rev-vdW-DF2 predicts that the carbon-depositing step CCCHCHCC* → CCHCHCC* + C* on the (111) face of molybdenum has a r‡(C–C), breaking bond of 2.24 Å, a magnitude of the TS imaginary frequency with the slab atoms held fixed of 103 1/cm, a net adsorbate charge at the transition state from Bader analysis of -3.24 e and a ZPE difference between transition state and initial state of -0.04 eV.